| Compound | Symmetry | System | Functional | Remark | Enthalpy of formation [eV per atom] | experiment |
|---|---|---|---|---|---|---|
| BaIr2Sn2 | I4/mmm | - | TM | doubtful: it includes the strain energy of another functional's geometry | -0.42 | - |
| La2IrPd | Fm-3m, no. 225 | - | DFT-LDA | doubtful: it includes the strain energy of another functional's geometry | -0.64 | - |
| Ca2PdAu | Fm-3m, no. 225 | - | GGA-PBEsol | - | -0.69 | - |
| YPdBi2 | P4/nmm, no. 129 | - | PET-OMAD-S (machine-learned potential) | - | -0.70 | - |
| CdZn3S3Se | Cm, no. 8 | - | r2SCAN+SOC | doubtful: it includes the strain energy of another functional's geometry | -0.90 | - |
| Sr2IrO3 | Immm, no. 71 | - | HSE | doubtful: it includes the strain energy of another functional's geometry | -2.00 | - |
| Sc3Ru2Co | Cmmm, no. 65 | - | SevenNet-0 (machine-learned potential) | - | -0.53 | - |
| NbRu5Si4 | P4/mmm | - | optB88-vdW | doubtful: it includes the strain energy of another functional's geometry | -0.39 | - |
| HfSbTe4 | C2/m, no. 12 | atomically thin sheet, 1-layer-thick film | HSE06+D3(BJ) | doubtful: it includes the strain energy of another functional's geometry | -0.28 | - |
| Ag2GeS3 | Cc, no. 9 | - | r2SCAN+D3(BJ)-ATM | - | -0.34 | Ag2GeS3 (Cmc21): formation enthalpy = -198 kJ/mol (298 K, EMF) |
| K2PtI2Br2 | Cmmm, no. 65 | - | MACE-MPA-0+D3(BJ) (machine-learned potential) | - | -1.26 | - |
| Ni3PdCu | Cmcm, no. 63 | - | MACE-MPA-0 (machine-learned potential) | - | 0.04 | - |
| Cs2PdHgCl6 | I4/mmm, no. 139 | - | r2SCAN+SOC | doubtful: it includes the strain energy of another functional's geometry | -1.42 | - |
| Au2CuSn | R3m | - | PET-MAD-S 1.6 (machine-learned potential) | - | 0.02 | - |
| Mg3ZnHf4N8 | C2, no. 5 | - | GGA-PBEsol | doubtful: it relaxed to a cell whose proportions differ from the given one's by over 8% | -1.30 | - |
| TiMnIrZn | F-43m, no. 216 | - | MACE-MPA-0 (machine-learned potential) | - | -0.42 | - |
| PdNi4 | C2/m, no. 12 | - | SevenNet-l3i5 (machine-learned potential) | - | 0.03 | - |
| ScHfCu | P4/nmm, no. 129 | - | GGA-PBEsol | - | -0.14 | - |
| Ag2CdGeSeTe3 | Cm, no. 8 | - | GGA-PBEsol | - | -0.14 | - |
| Zr2TiPtS8 | P2/m, no. 10 | - | rev-vdW-DF2 | - | -1.28 | - |
| ZrTiAs | I4/mmm, no. 139 | - | r2SCAN-L | doubtful: it includes the strain energy of another functional's geometry | -1.00 | - |
| Ta5Nb5C2N3 | P3m1, no. 156 | - | r2SCAN+SOC | - | -0.83 | - |
| Cd4Pt4SiGe3 | Pm, no. 6 | - | PET-OMAD-S (machine-learned potential) | doubtful: it relaxed to a cell whose proportions differ from the given one's by over 8% | -0.37 | - |
| Hf4NbMoC5N | P1, no. 1 | - | AM05 | doubtful: it includes the strain energy of another functional's geometry | -0.80 | - |
| Ba3SnO | Imma | - | GGA-PBEsol | - | -1.50 | - |
| CoAsTe | P2_13, no. 198 | - | r2SCAN+rVV10 | - | -0.23 | - |
| GaSn2As | I-42d, no. 122 | - | HSE | - | -0.07 | - |
| RuRhCoAl3 | P3m1, no. 156 | - | r²SCAN | - | -0.84 | - |
| CaFeO2Br | C2/m, no. 12 | - | GGA-PBEsol | - | -1.92 | - |
| HfPdAgIn | F-43m | - | r2SCAN+rVV10 | - | -0.43 | - |
| Sr3Mg3In8 | Immm, no. 71 | - | optB88-vdW | doubtful: it includes the strain energy of another functional's geometry | -0.39 | - |
| Pd5Cu5B2 | F-43m, no. 216 | - | DFT-LDA | doubtful: it includes the strain energy of another functional's geometry | -0.16 | - |